Simulation summary

Task: estimate the r2SCAN result for intermetallic Ni5AuSn6 (R-3) (ε_biax = -2.25% in the (0001) plane).
Answer: theoretical band gap 0.0 eV

Q: What does HSE06 give for intermetallic Ru5Pt (P-6m2) (remark: doubtful: it includes the strain energy of another functional's geometry)?
A: The formation energy is 0.0 eV per atom.

Task: estimate the r2SCAN result for AsIrTe (P2_13).
Answer: Poisson's ratio (Hill average) 0.226, longitudinal speed of sound in a polycrystal 5.134 km/s, transverse speed of sound in a polycrystal 3.054 km/s and elastic Debye temperature 371.4 K

Task: estimate the PBEsol result for Ta3Ga (Pm-3n).
Answer: volume 17 Å³ per atom